DFT results

* monoclinic Ba₃Sb₂O₆ [C2/m]: DFT (r2SCAN) minimum antimony–oxygen bond distance d_min 1.99 Å, minimum barium–oxygen bond distance d_min 2.55 Å
* tetragonal Ta₄Nb₃Pt [P4/mmm]: DFT (r2SCAN) minimum tantalum–niobium bond distance d_min 2.83 Å, minimum tantalum–platinum bond distance d_min 2.84 Å
* MgZn2IrO6 [R3]: DFT (r2SCAN) minimum iridium–oxygen bond distance d_min 1.92 Å, minimum zinc–oxygen bond distance d_min 1.95 Å, minimum magnesium–oxygen bond distance d_min 2.04 Å
* trigonal RbKPbF₆ [P3̄1c]: DFT (r2SCAN) minimum lead–fluorine bond distance d_min 2.08 Å, minimum potassium–fluorine bond distance d_min 2.66 Å, minimum rubidium–fluorine bond distance d_min 2.83 Å